DFT results

Compound; Space group; Case; Functional; γ_surf [J m-2]
ordered MgGeAs1.5P0.5; C2, #5; (2 1 0) slab; r2SCAN+rVV10; 0.85
Ag3InP2O8; C2/m, #12; (1 1 1) slab; r2SCAN; 0.54
Sn8Zn7CuAs16; I-4, #82; (2 1 1) slab; r2SCAN; 0.78
Ga2In3CuRh6; Cmmm, #65; (0 4 1) slab; r2SCAN; 1.72